First-principles data

the intermediate in the aqueous cleavage of the Zr-O bond of Zr(OH)3-OZr(OH)3 (a cluster model of ZrO2) by HF with H3O⁺ (3 further explicit waters, etchant at 1 mol/L, its parts already together, a path on which the metal first binds the new group; at this point: with the bond whole and a new group other than water on the metal) was studied in ωB97M-V/SMD//B3LYP-D4, where its bond order (Wiberg) of the Zr–O linkage to the departing fragment equals 0.46, its intrinsic atomic orbital partial charge on the central zirconium atom equals 1.78 e, its leaving O atom charge (IAO) equals -0.81 e and its Wiberg bond order of the new Zr–F bond equals 0.68. Within ωB97M-V/SMD//B3LYP-D4, the first intermediate in the aqueous cleavage of the Zr-O bond of Zr(OH)3-OSi(OH)3 (a cluster model of a silicate of Zr) by HF with H3O⁺ (3 further explicit waters, etchant at 1 mol/L, its parts already together, a path on which the metal first binds the new group; at this point: with the bond whole and a new group other than water on the metal) is found to have a bond order (Wiberg) of the Zr–O linkage to the departing fragment of 0.81, an intrinsic atomic orbital partial charge on the central zirconium atom of 1.80 e, a leaving O atom charge (IAO) of -0.93 e and a Wiberg bond order of the new Zr–F bond of 0.70. the first transition state in the aqueous cleavage of the Zr-O bond of Zr(OH)3-OZr(OH)3 (a cluster model of ZrO2) by HF2⁻ with NH4⁺ (3 further explicit waters, etchant at 1 mol/L, its parts already together, a path on which the metal first binds the new group; at this point: Zr-F forms) was studied in ωB97M-V/SMD//B3LYP-D4, where its bond order (Wiberg) of the Zr–O linkage to the departing fragment equals 0.95, its intrinsic atomic orbital partial charge on the central zirconium atom equals 1.76 e, its leaving O atom charge (IAO) equals -0.83 e and its Wiberg bond index of the forming Zr–F bond equals 0.08. the second transition state in the aqueous cleavage of the Zr-O bond of Zr(OH)3-OZr(OH)3 (a cluster model of ZrO2) by HO2⁻ (keeping its O-O bond) (3 further explicit waters, etchant at 1 mol/L, a path on which the metal first binds the new group; at this point: H transfer) was studied in ωB97M-V/SMD//B3LYP-D4, where its bond order (Wiberg) of the Zr–O linkage to the departing fragment equals 0.74, its intrinsic atomic orbital partial charge on the central zirconium atom equals 1.68 e and its leaving O atom charge (IAO) equals -0.86 e. Within ωB97M-V/SMD//B3LYP-D4, the third intermediate in the aqueous cleavage of the Zr-O bond of Zr(OH)3-OSi(OH)3 (a cluster model of a silicate of Zr) by H2O2 (keeping its O-O bond) (3 further explicit waters, etchant at 1 mol/L, a path on which the metal first binds the new group; at this point: with the bond whole and a new group other than water on the metal) is found to have a bond order (Wiberg) of the Zr–O linkage to the departing fragment of 0.19, an intrinsic atomic orbital partial charge on the central zirconium atom of 1.71 e and a leaving O atom charge (IAO) of -0.88 e. the third intermediate in the aqueous cleavage of the Zr-O bond of Zr(OH)3-OZr(OH)3 (a cluster model of ZrO2) by H2O2 (keeping its O-O bond) (3 further explicit waters, etchant at 1 mol/L, a path on which the metal first binds the new group; at this point: with the bond whole and a new group other than water on the metal) was studied in ωB97M-V/SMD//B3LYP-D4, where its bond order (Wiberg) of the Zr–O linkage to the departing fragment equals 0.47, its intrinsic atomic orbital partial charge on the central zirconium atom equals 1.73 e and its leaving O atom charge (IAO) equals -0.83 e. Within ωB97M-V/SMD//B3LYP-D4, the first activated complex formed as HCl splits the zirconium–oxygen bond of Zr(OH)3-OZr(OH)3 (a cluster mimicking ZrO2) in aqueous solution (3 further explicit waters, etchant at 1 mol/L, its parts already together, a path on which the metal first binds the new group; at this point: Zr-Cl forms) is found to have a bond order (Wiberg) of the Zr–O linkage to the departing fragment of 0.51, an intrinsic atomic orbital partial charge on the central zirconium atom of 1.76 e, a leaving O atom charge (IAO) of -0.82 e and a Wiberg bond index of the forming Zr–Cl bond of 0.13. Within ωB97M-V/SMD//B3LYP-D4, the second transition state in the aqueous cleavage of the Zr-O bond of ZrF3-OZr(OH)3 (a cluster model of ZrO2) by HF with H3O⁺ (3 further explicit waters, etchant at 1 mol/L, its parts already together, a path on which the metal first binds the new group; at this point: 2 H transfers) is found to have a bond order (Wiberg) of the Zr–O linkage to the departing fragment of 0.32, an intrinsic atomic orbital partial charge on the central zirconium atom of 1.92 e and a leaving O atom charge (IAO) of -0.77 e. the fourth transition state in the aqueous cleavage of the Zr-O bond of Zr(OH)2F-OZr(OH)3 (a cluster model of ZrO2) by HF with H3O⁺ (3 further explicit waters, etchant at 1 mol/L, its parts already together, a path on which the metal first binds the new group; at this point: Zr-O breaks) was studied in ωB97M-V/SMD//B3LYP-D4, where its bond order (Wiberg) of the Zr–O linkage to the departing fragment equals 0.05, its intrinsic atomic orbital partial charge on the central zirconium atom equals 1.90 e and its leaving O atom charge (IAO) equals -0.69 e. the second intermediate in the aqueous cleavage of the Zr-O bond of Zr(OH)3-OSi(OH)3 (a cluster model of a silicate of Zr) by H2O2 (keeping its O-O bond) (3 further explicit waters, etchant at 1 mol/L, a path on which the metal first binds the new group; at this point: with the bond whole and a new group other than water on the metal) was studied in ωB97M-V/SMD//B3LYP-D4, where its bond order (Wiberg) of the Zr–O linkage to the departing fragment equals 0.54, its intrinsic atomic orbital partial charge on the central zirconium atom equals 1.70 e and its leaving O atom charge (IAO) equals -1.00 e. Within ωB97M-V/SMD//B3LYP-D4, the first intermediate in the aqueous cleavage of the Zr-O bond of Zr(OH)3-OZr(OH)3 (a cluster model of ZrO2) by HO2⁻ (keeping its O-O bond) (3 further explicit waters, etchant at 1 mol/L, a path on which the metal first binds the new group; at this point: with the bond whole and a new group other than water on the metal) is found to have a bond order (Wiberg) of the Zr–O linkage to the departing fragment of 0.69, an intrinsic atomic orbital partial charge on the central zirconium atom of 1.67 e and a leaving O atom charge (IAO) of -0.85 e. the third transition state (TS3) in the mechanism by which H2SO4 breaks the Zr–O bond of Zr(OH)3-OZr(OH)3 (a cluster representing ZrO2) in water (3 further explicit waters, etchant at 1 mol/L, its parts already together, a path on which the metal first binds the new group; at this point: Zr-O breaks) was studied in ωB97M-V/SMD//B3LYP-D4, where its bond order (Wiberg) of the Zr–O linkage to the departing fragment equals 0.05, its intrinsic atomic orbital partial charge on the central zirconium atom equals 1.81 e and its leaving O atom charge (IAO) equals -0.69 e.